Computed values

[AM05] Hf3NbMo2N6 (R3, rhombohedral), substitutional Zr impurity at the Hf site (site 3 of 3), 1 in 12: density of states within about 0.4 eV of the Fermi level = 0.285 states/eV per atom
[HSE06+D3(BJ)] HfZr2Se3Te3 (P3m1, trigonal): density of states within about 0.4 eV of the Fermi level = 0.131 states/eV per atom
[DFT-PBEsol] Cr8N (P42/mnm) (remark: doubtful: the cells may be in different spin or electronic states, so their differences needn't come from the stated change): density of states within about 0.4 eV of the Fermi level = 0.984 states/eV per atom
[r2SCAN+SOC] TiTaC (R3m, rhombohedral), neutral Ti vacancy (site 1 of 2), 24-atom cell: density of states within about 0.4 eV of the Fermi level = 0.508 states/eV per atom
[rev-vdW-DF2] SrAu2Ag2 (I4/mmm, tetragonal), substitutional Li impurity at the Ag site, 1 in 10: density of states within about 0.4 eV of the Fermi level = 0.334 states/eV per atom
[r2SCAN+SOC] Nb48Te15Br (Pm-3, cubic): density of states within about 0.4 eV of the Fermi level = 0.520 states/eV per atom
[r2SCAN+SOC] beta1-Cu3Al (Fm-3m), Ge substituting for Al, 1 in 8: density of states within about 0.4 eV of the Fermi level = 0.265 states/eV per atom
[hybrid DFT (HSE06)] Ca2Al3Si4 (P21), La substituting for Ca (site 1 of 2), 1 in 8: density of states within about 0.4 eV of the Fermi level = 0.299 states/eV per atom
[WC] YScPt2 (Fm-3m, cubic): density of states within about 0.4 eV of the Fermi level = 0.616 states/eV per atom
[hybrid DFT (HSE06)] Zr4GaSi (I422, tetragonal): density of states within about 0.4 eV of the Fermi level = 0.624 states/eV per atom
[MS0] Ir3B2 (Fdd2), neutral He interstitial, 30-atom cell: density of states within about 0.4 eV of the Fermi level = 0.541 states/eV per atom
[HSE12] CaTi2O4 (Cmcm, orthorhombic), substitutional Lu impurity at the Ca site, 1 in 6: density of states within about 0.4 eV of the Fermi level = 0.098 states/eV per atom